First-principles data

scandium trialuminide (space group #221), Re dissolved, element-rich limits at μi = μi(pure element) or where a vacancy formation energy reaches zero, other compounds neglected
functional: optB86b-vdW on r²SCAN geometries
remark: the same calculation in r2SCAN missed its lab check
equilibrium activation energy Q for diffusion via Al vacancies in the Al-rich limit, measured from its lowest-energy site: 3.70 eV
equilibrium activation energy Q for diffusion via Al vacancies in the Sc-rich limit, measured from its lowest-energy site: 3.06 eV

TiAl3 (space group I4/mmm), dissolved Nb, rich limits set by the pure elements or spontaneous vacancies, ignoring other compounds
functional: RPBE on r²SCAN geometries
remark: the same calculation in r2SCAN missed its lab check; this route is in doubt
equilibrium activation energy Q for diffusion via Al vacancies in the Ti-rich limit, measured from its lowest-energy site: 2.89 eV
equilibrium activation energy Q for diffusion via Al vacancies in the Al-rich limit, measured from its lowest-energy site: 5.48 eV